Q: What does HSE06+D3(BJ)//r2SCAN+rVV10 give for 2-atom Sb cluster on H-passivated Si(111) with one H per surface Si atom (minimum-energy configuration found, non-reacted with the surface) (remark: the same calculation in r2SCAN+rVV10 missed its lab check; rests on an intact structure that is metastable against reacting with the surface)?
A: The binding energy per atom against isolated adatoms (positive if bound) is 1.32 eV, the energy to detach one atom as an isolated adatom is 2.64 eV and the binding energy per atom against free atoms (positive if bound) is 1.61 eV.